{"compound": "the reactant complex of the gas-phase protolysis RhClI2 + HI → RhI3 + HCl", "system": "singlet", "method": "r²SCAN-D4//ωB97X-D3(BJ)", "remark": "not checked against measurements; a ground state's spin is unsure", "relative enthalpy at 298 K (vs. separated reactants) [kJ mol⁻¹]": -48.1}
{"compound": "intermediate in the gas-phase ligand-exchange reaction SnCl2 + SiF4 → SnClF + SiClF3", "system": "on the singlet surface, new bonds made with the old ones still present", "method": "ωB97M-V//ωB97X-D3(BJ)", "remark": "not checked against measurements", "relative enthalpy at 298 K (vs. separated reactants) [kJ mol⁻¹]": 47.1}
{"compound": "the reactant complex of the gas-phase addition WOCl4 + HCOOH → W(HCOO)(OH)Cl4", "system": "singlet", "method": "PW6B95-D3(BJ)//ωB97X-D3(BJ)", "remark": "not checked against measurements", "relative enthalpy at 298 K (vs. separated reactants) [kJ mol⁻¹]": -64.9}
{"compound": "reactant complex (RC) of the protolysis WO(OH)F3(g) + H2O(g) → WO(OH)2F2(g) + HF(g)", "system": "in the singlet electronic state", "method": "ωB97M-V//ωB97X-D3(BJ)", "remark": "not checked against measurements", "relative enthalpy at 298 K (vs. separated reactants) [kJ mol⁻¹]": -74.8}
{"compound": "reactant complex (RC) of the protolysis Ta(OH)3F2(g) + H2O(g) → Ta(OH)4F(g) + HF(g)", "system": "in the singlet electronic state", "method": "r²SCAN-D4//ωB97X-D3(BJ)", "remark": "not checked against measurements", "relative enthalpy at 298 K (vs. separated reactants) [kJ mol⁻¹]": -61.2}
{"compound": "reactant-side complex (gas-phase ligand exchange, RhHCl2 + AlH3 → RhH2Cl + AlH2Cl)", "system": "multiplicity = 3", "method": "ωB97M-V//ωB97X-D3(BJ)", "remark": "not checked against measurements", "relative enthalpy at 298 K (vs. separated reactants) [kJ mol⁻¹]": -90.7}
{"compound": "the reactant complex of the gas-phase ligand exchange MoO2(C2H5)Br + Zn(C2H5)2 → MoO2(C2H5)2 + Zn(C2H5)Br", "system": "singlet", "method": "ωB97M-V//ωB97X-D3(BJ)", "remark": "not checked against measurements", "relative enthalpy at 298 K (vs. separated reactants) [kJ mol⁻¹]": -24.5}
{"compound": "reactant complex of the gas-phase ligand exchange Co(tmeda)Cl2 + Zn(C2H5)2 → Co(tmeda)(C2H5)Cl + Zn(C2H5)Cl", "system": "quartet; tmeda: tetramethylethylenediamine", "method": "ωB97M-V//ωB97X-D3(BJ)", "remark": "not checked against measurements", "relative enthalpy at 298 K (vs. separated reactants) [kJ mol⁻¹]": -49.2}